Simulation summary

(101̄0) face of beta-Si₃N₄ carrying 4.5 NH₂ sites and 4.5 NH sites per nm², band of the Si-N stretch of NH2 bonded to Si (mixed with the motion of the slab's own bonds; 3 modes per cell), slab model with a cell area of 1.3 nm² / HSE06-D3(BJ) / mean length of the bonds involved in the stretch 1.727 Å
Ca-substituted polar orthorhombic Hf₀.₅Zr₀.₅O₂ with Ca on 3.12% of cation sites and 1.56% of the O sites vacant to compensate it, (111) film, in-plane biaxial strain -2%, a single quasi-random Zr₁₆Hf₁₅CaO₆₃ configuration, best (lowest) unconstrained path found for reversing P in 32 f.u. / r2SCAN+rVV10 / volume per cation at the transition state 33.21 Å³ / theoretical bandgap (at the transition state) 4.12 eV
reaction CH₃NC* → CH₂NC* + H* on Ru/Si-terminated CsCl-type RuSi(110) / rev-vdW-DF2 / length of the breaking C-H bond in the transition state 1.69 Å / magnitude of the imaginary frequency at the transition state in the rigid-slab approximation 764 cm⁻¹ / net Bader charge of the adsorbate at the transition state -1.11 e / ΔZPE‡ (forward) -0.17 eV
interstitial N at the (101) twin boundary in C54 TiSi2, 2.49 solute atoms per nm², with a the shortest axis and c the longest / PBEsol + Landauer transport (remark: the same calculation in r2SCAN missed its lab check on pure metals' clean boundaries; may not be converged) / added area-specific resistance vs. the undoped boundary 0.483 fΩ m² / areal resistance 1.45 fΩ m² / 1 − T̄ (T̄ = mean electron transmission probability) 48.3 % / Landauer G/A 0.3325 ×10¹⁵ S/m²
amorphous TiO₂ with 4.1 OH/nm², reaction O-H* + HfCl4 → O-HfCl3* + HCl at a full inhibitor layer of aniline (bound by aniline + OH* → C6H6N* + H2O; 2.7 per nm²), less one molecule per cell,, lateral cell area 1.46 nm², under 10 Pa of gas / transition-state theory on optB88-vdW//r2SCAN+rVV10 (remark: not checked against measurements; one patch of a glass that a learned potential made; with estimated vibrations) / Ea(from adsorbed state, 250 °C) in the Arrhenius rate law 0.76 eV / log10 of the rate constant from the adsorbed state in s⁻¹ at 250 °C 5.8 / log10 kr (reverse reaction, kr in s⁻¹) at 250 °C 12.7 / Arrhenius desorption energy E_des of the gaseous product, T = 250 °C 0.36 eV / log10(k_des/s⁻¹) of the gaseous product at 250 °C 12.4 / decadic logarithm of the reaction probability per incident molecule at 250 °C 0.0
amorphous-phase InGaZnO₄, O atom (bonded to 1 In, 1 Ga and 1 Zn; to 1 In, 1 Ga and 2 Zn without the defect; 2.31 Å from the defect) at an O vacancy (charge +2; the missing O was bonded to 1 In and 3 Zn; nearest metals Zn at 2.2 Å, In at 2.2 Å, Zn at 2.4 Å, Zn at 2.5 Å and Zn at 3.3 Å) / r²SCAN (remark: such values missed their lab check; a learned potential made the glass) / nuclear quadrupole coupling constant C_Q of ¹⁷O 4.72 MHz / EFG asymmetry parameter η 0.28
transition state of the gas-phase ligand exchange SiH2Cl2 + Al(N(CH3)2)3 → SiHCl2N(CH3)2 + AlH(N(CH3)2)2, singlet PES, step 2/2 / ωB97X-D3(BJ) / scissile Si–H bond distance 1.60 Å / Mayer bond order of the reaction's scissile Si–H bond 0.57 / scissile Al–N bond distance 1.93 Å / Mayer bond order of the reaction's scissile Al–N bond 0.68 / Si–N separation for the bond created by the reaction 1.93 Å / MBO(Si–N) for the bond formed during the reaction 0.70
amorphous In-Ga-Zn oxide (In:Ga:Zn = 1:3:2), O atom (bonded to 1 In, 1 Ga and 1 Zn; 1.85 Å from the defect) at interstitial H (charge -1; as a hydroxyl; nearest metals Zn at 2.5 Å, In at 2.7 Å, Ga at 2.8 Å, In at 2.8 Å and In at 3.0 Å) / r²SCAN (remark: such values missed their lab check; a learned potential made the glass; metals trap two of the electrons, and in HSE06 such forms are almost never as stable as charge +1; includes a lasting rearrangement of the glass) / nuclear quadrupole coupling constant C_Q of ¹⁷O 3.49 MHz / EFG asymmetry parameter η 0.37
amorphous In-Ga-Zn-O (In:Ga:Zn = 4:1:1), Ga atom (bonded to 4 O; 3.91 Å from the defect) at interstitial H (charge -1; as a hydroxyl; nearest metals In at 2.4 Å, In at 2.4 Å, In at 2.5 Å, In at 2.9 Å and Ga at 3.0 Å) / HSE06 on r2SCAN geometries (remark: such values missed their lab check; a learned potential made the glass; metals trap two of the electrons, and in HSE06 such forms are almost never as stable as charge +1; includes a lasting rearrangement of the glass) / ⁷¹Ga quadrupolar coupling constant C_Q 18.1 MHz
O adsorbed on free-standing monolayer 1T-HfSe₂ / r2SCAN+rVV10+SOC (remark: the same atoms are lower as another defect; such values missed their lab check) / ε(-2/0) − Ev 1.06 eV / Ec − ε(-2/0) -0.27 eV / CTL (0/-2) w.r.t. vacuum -4.66 eV
one Au atom on free-standing pristine monolayer GaSe / RPBE on r2SCAN+rVV10 geometries (remark: the same calculation in r2SCAN+rVV10 missed its lab check; may not be converged) / saddle-point energy for passing through, measured from the free-atom limit 0.85 eV
Mo (molybdenum) [Im3̄m], Ni(Mo) / r²SCAN / point-defect relaxation volume from a 216-site supercell calculation -4.4 Å³ / distance from the point-defect atom to the closest molybdenum atom 2.74 Å / Bader charge of the Ni defect atom -0.45 e
an adlayer of atomic N on Al-terminated γ-TiAl(110), 1.37 nm² cell / rev-vdW-DF2 (remark: the surface itself rearranges; lies above a mixture of thinner and denser layers in rev-vdW-DF2; may be far too high, as forms that rebuild the surface were set aside) / work function Φ at 11.0 nm⁻² 4.08 eV / work function Φ at 11.7 nm⁻² 4.16 eV / work function Φ at 13.9 nm⁻² 4.09 eV
isolated Na⁰–Lu⁰ atom pair, lowest state found, impact parameter b = 0, vs. Ecm / scalar-relativistic r2SCAN (remark: not checked against measurements) / internuclear separation at closest approach for E = 1000 eV 0.520 Å / internuclear separation at closest approach for E = 3000 eV 0.3571 Å
Si(100)-(2×1), with one OH and one H on each dimer, and every OH on the same side of the row, C atom (in C9H24HfN3; bonded to 3 H and N; one of 3 alike) of the adsorbed product of the step O-H* + Hf(NEtMe)4 → O-Hf(NEtMe)3* + HNEtMe, coverage 0.85 per nm² / HSE06 ΔSCF on r2SCAN+rVV10 geometries (remark: not checked against measurements; the product may have lower forms) / C 1s core-level shift relative to C bonded to 3 H and one N in gas-phase Hf(NEtMe)4 -0.23 eV
amorphous SiO₂ with 4.1 OH/nm², Si2H6 adsorbed, 1.45 nm² periodic slab model / optB88-vdW//r2SCAN+rVV10 (remark: not checked against measurements; one patch of a glass that a learned potential made; the slab has a lower form) / adsorption energy for molecular (undissociated) adsorption, negative if favourable -0.71 eV
isolated Sr⁰–Te⁰ atom pair, lowest state found, impact parameter b = 0, vs. Ecm / scalar-relativistic ωB97M-V (remark: not checked against measurements) / internuclear separation at closest approach for E = 1000 eV 0.700 Å / internuclear separation at closest approach for E = 3000 eV 0.4916 Å
an isolated pair of neutral Ne and I atoms, lowest electronic state found, relative to the separate atoms / scalar-relativistic r2SCAN (remark: not checked against measurements) / pair potential V(r) at r = 3 Å 0.021 eV
AlN(0001), with NH2 on three in four of the top Al atoms and NH3 on the rest, carrying the product of Ru(tmm)(CO)3 → Ru(tmm)(CO)2* + CO, H2 adsorbed, 1.00 nm² cell / r2SCAN+rVV10 (remark: the polar slab has an unscreened field; the precursor's own reaction is doubtful) / shortest H(molecule)–H(surface) distance 2.48 Å / net Bader charge on the adsorbed molecule 0.00 e
gaseous ZrCp2(OEt)2 / PBE0-D3(BJ) / electric dipole moment 0.45 D / E_HOMO -6.34 eV / theoretical frontier orbital energy gap 6.06 eV / zero-point vibrational correction 811.4 kJ mol⁻¹ / standard absolute molar entropy, 298 K 577 J/(mol K) / wavenumber of the strongest IR-active mode in the harmonic approximation 813 cm⁻¹
dissociative ionization of gaseous SiH₂F₂ into SiH₂F + F⁺ + 2 e⁻ by electron impact / B2GP-PLYP-D3(BJ)//ωB97X-D3(BJ) (remark: not checked against measurements) / thermochemical reaction threshold ΔE(0 K) 24.13 eV
HCl adsorbed on Si-terminated Mo5Si3(110) / rev-vdW-DF2 (remark: this method missed its lab check) / adsorption energy E_ads (negative = bound) -0.24 eV
β-Ga2O3 (C2/m) with Si on 4.17% of the Ga sites (1.6×10²¹ cm⁻³), periodic array of neutral dopants, site beside 4 O, at the undoped r2SCAN lattice, site symmetry m, no spin-orbit coupling / LAK on r2SCAN geometries (remark: not checked against measurements) / dopant-induced energy shift of the lowest-lying state split from the valence-band edge -0.228 eV / spectral weight of the lowest VBM-derived level 8 % / dopant-induced energy shift of the second-lowest-lying state split from the valence-band edge -0.055 eV / spectral weight carried by the second-lowest component of the split valence band maximum 36 % / shift on doping of the third-lowest level into which the valence band edge splits -0.005 eV / spectral weight of the third-lowest level into which the valence band edge splits 49 %
zero-bias MIM junction of FE Hf₀.₅Zr₀.₅O₂(001) (Pca2_1) with Mo(110) on both sides, 8 cation planes thick, ordered alloy, at +1% biaxial strain, bcc Mo strained to fit the film, abrupt single-domain model, polarization counted from cubic fluorite, planes counted from the interface that the polarization points away from / r2SCAN+rVV10 (remark: not checked against measurements) / Bader charge averaged over the cations in cation plane 1 2.44 e / Bader charge averaged over the cations in cation plane 2 2.67 e / Bader charge averaged over the cations in cation plane 3 2.67 e / Bader charge averaged over the cations in cation plane 4 2.67 e / Bader charge averaged over the cations in cation plane 5 2.67 e / Bader charge averaged over the cations in cation plane 6 2.67 e